| Crystal | Space group | Theory | Result |
|---|---|---|---|
| Ca3 Ge8 Rh3 | C2/m, no. 12 | DFT-r2SCAN | resistivity × MFP, worst axis 40.4 ×10⁻¹⁶ Ω m² |
| Au2 In6 Pt1 | Immm, no. 71 | DFT-r2SCAN | average partial charge on platinum by Bader partitioning -1.34 e; average partial charge on gold by Bader partitioning -1.15 e; average partial charge on indium by Bader partitioning 0.61 e |
| Au7 Rh1 | Fm-3m, no. 225 | DFT-r2SCAN | electronic DOS at the Fermi energy 0.59 per eV per atom |
| Pd5AuZn6 | Cmmm | DFT-r2SCAN | mean imaginary part of the interband dielectric function from 800 to 2500 nm 16 |